Simulation summary

ZrO$_2$ (bulk) (space group P21/c), etch reaction ZrO2(s) + 4 iPrOH(g) → Zr(OiPr)4(g) + 2 H2O(g)
functional: RPBE//r²SCAN+rVV10
remark: only r2SCAN+rVV10 has a lab check's verdict; the last uptake includes an O atom's return to its site
overall reaction energy per atom removed: 0.66 eV

6-fold site of α-AlF$_3$(01$\bar{1}$2), reaction Al* + 3 F* + CF3COOH(g) → Al vacancy + AlF2(CF3COO)(g) + HF(g) at a top Al atom (originally bonded to 6 F), 1.92 nm² supercell
functional: ωB97M-V//r²SCAN+rVV10
remark: r2SCAN+rVV10 missed its lab check on which materials etch
overall reaction energy per atom removed: 5.31 eV

fluorinated MgO(111), with 13.1 F per nm², reaction Mg* + 2 F* + HCl(g) → Mg vacancy + MgFCl(g) + HF(g) at a top Mg atom (originally bonded to 3 O and 3 F), 1.22 nm² supercell
functional: HSE06-D3(BJ)//r²SCAN+rVV10
remark: r2SCAN+rVV10 missed its lab check on which materials etch
overall reaction energy per atom removed: 6.86 eV

CuCl (bulk) (space group F-43m), etch reaction CuCl(s) + dmpe(g) → CuCl(dmpe)(g) (dmpe = 1,2-bis(dimethylphosphino)ethane)
functional: ωB97M-V//r²SCAN+rVV10
remark: only r2SCAN+rVV10 has a lab check's verdict
overall reaction energy per atom removed: -0.10 eV

SrF$_2$ (bulk) (space group Fm-3m), etch reaction SrF2(s) + 2 HNMe2(g) → Sr(NMe2)2(g) + 2 HF(g)
functional: RPBE//r²SCAN+rVV10
remark: only r2SCAN+rVV10 has a lab check's verdict
overall reaction energy per atom removed: 6.70 eV

ScF$_3$ (bulk) (space group Pm-3m), etch reaction ScF3(s) + 2 N2H4(g) → ScF3(N2H4)2(g)
functional: rev-vdW-DF2//r²SCAN+rVV10
remark: only r2SCAN+rVV10 has a lab check's verdict
overall reaction energy per atom removed: 0.76 eV

ZrF$_4$ in amorphous form, reaction Zr* + 4 F* + 4 Zn(C2H5)2(g) → Zr vacancy + Zr(C2H5)4(g) + 4 ZnF(C2H5)(g) at a top Zr atom (originally bonded to 6 F), 1.39 nm² supercell
functional: r²SCAN+rVV10
remark: this method missed its lab check on which materials etch; one site of one small amorphous model
overall reaction energy per atom removed: 7.99 eV

HfF$_4$ surface with ($\bar{1}$11) orientation, reaction Hf* + 4 F* + 3 Si(CH3)3(OCH3)(g) → Hf vacancy + HfF(OCH3)3(g) + 3 SiF(CH3)3(g) at a top Hf atom (originally bonded to 6 F), 1.78 nm² supercell
functional: r²SCAN+rVV10
remark: this method missed its lab check on which materials etch
overall reaction energy per atom removed: 2.64 eV